DFT results

| Compound | Symmetry | System | Theory | Magnetic ions' share of the states at the poorer edge of the gap by DMFT, taken as 0 if there is no gap or a wide band sets it [%] |
|---|---|---|---|---|
| V2NiSn6 | I4/mcm | double counting: fixed, bands: pbesol, kelvin: 600 | PBEsol+DMFT at 600 K with a fixed double counting | 0.00 |